DFT results

BaPt2Bi2 [P2_1/m] was studied in r2SCAN+rVV10, where its unscreened plasma energy of free electrons equals 3.83 eV, its least unscreened plasma energy over polarisations equals 2.54 eV, its lowest plasmon equals 11.29 eV, its plasmonic quality −ε1/ε2 at 633 nm equals 0.09, its sunlight absorbed by an opaque piece equals 45 % and its daylight through a 10 nm film equals 38 %.
Within r²SCAN, SrPd4In2 [I4/mcm] is found to have a unscreened plasma energy of free electrons of 4.63 eV, a least unscreened plasma energy over polarisations of 4.04 eV, a lowest plasmon of 8.70 eV, a plasmonic quality −ε1/ε2 at 633 nm of 0.50, a sunlight absorbed by an opaque piece of 38 % and a daylight through a 10 nm film of 36 %.
Ti6ZnC4 [Cmcm] was studied in r²SCAN, where its unscreened plasma energy of free electrons equals 2.76 eV, its least unscreened plasma energy over polarisations equals 1.83 eV, its lowest plasmon equals 20.13 eV, its sunlight absorbed by an opaque piece equals 50 %, its daylight through a 10 nm film equals 28 % and its width of hyperbolic range equals 0.00 eV.
Within r²SCAN, Sc3CoRu2Ga3 [P-62m] is found to have a unscreened plasma energy of free electrons of 3.41 eV, a least unscreened plasma energy over polarisations of 2.82 eV, a lowest plasmon of 14.43 eV, a plasmonic quality −ε1/ε2 at 633 nm of 0.03, a sunlight absorbed by an opaque piece of 40 % and a daylight through a 10 nm film of 24 %.
AgZn4In [F-43m] was studied in r²SCAN, where its unscreened plasma energy of free electrons equals 6.96 eV, its lowest plasmon equals 11.22 eV, its plasmonic quality −ε1/ε2 at 633 nm equals 1.5, its sunlight absorbed by an opaque piece equals 15 %, its daylight through a 10 nm film equals 13 % and its mean interband ε2 from 800 to 2500 nm equals 104.
Within r²SCAN, Mo2Pd3 [I4/mmm] is found to have a unscreened plasma energy of free electrons of 4.95 eV, a least unscreened plasma energy over polarisations of 4.67 eV, a lowest plasmon of 9.18 eV, a plasmonic quality −ε1/ε2 at 633 nm of 0.45, a sunlight absorbed by an opaque piece of 30 % and a daylight through a 10 nm film of 16 %.
ScNi4Cu2 [I4/mmm] was studied in r²SCAN, where its unscreened plasma energy of free electrons equals 3.23 eV, its least unscreened plasma energy over polarisations equals 3.06 eV, its plasmonic quality −ε1/ε2 at 633 nm equals 0.25, its sunlight absorbed by an opaque piece equals 35 %, its daylight through a 10 nm film equals 20 % and its width of hyperbolic range equals 0.00 eV.
Nb4GeC2Sb [P-6m2] was studied in r²SCAN, where its unscreened plasma energy of free electrons equals 4.68 eV, its least unscreened plasma energy over polarisations equals 4.53 eV, its lowest plasmon equals 20.57 eV, its plasmonic quality −ε1/ε2 at 633 nm equals 0.04, its sunlight absorbed by an opaque piece equals 42 % and its daylight through a 10 nm film equals 24 %.
Within r2SCAN+rVV10, Cs(NH3)2Te [C2/c] is found to have a unscreened plasma energy of free electrons of 2.48 eV, a least unscreened plasma energy over polarisations of 0.04 eV, a lowest plasmon of 1.90 eV, an interband onset of 2.69 eV, a width of clear window above plasmon of 0.79 eV and a sunlight absorbed by an opaque piece of 73 %.
Within r²SCAN, Ta2Ni7 [C2/m] is found to have a unscreened plasma energy of free electrons of 3.13 eV, a least unscreened plasma energy over polarisations of 2.61 eV, a lowest plasmon of 16.73 eV, a plasmonic quality −ε1/ε2 at 633 nm of 0.18, a sunlight absorbed by an opaque piece of 35 % and a daylight through a 10 nm film of 18 %.
La2RuAuN [P4/mmm] was studied in r²SCAN, where its unscreened plasma energy of free electrons equals 4.39 eV, its least unscreened plasma energy over polarisations equals 4.30 eV, its lowest plasmon equals 11.77 eV, its plasmonic quality −ε1/ε2 at 633 nm equals 0.23, its sunlight absorbed by an opaque piece equals 43 % and its daylight through a 10 nm film equals 30 %.
Mg12CuIn3 [P4/mmm] was studied in r²SCAN, where its unscreened plasma energy of free electrons equals 6.67 eV, its least unscreened plasma energy over polarisations equals 6.04 eV, its lowest plasmon equals 11.48 eV, its plasmonic quality −ε1/ε2 at 633 nm equals 2.2, its sunlight absorbed by an opaque piece equals 15 % and its daylight through a 10 nm film equals 21 %.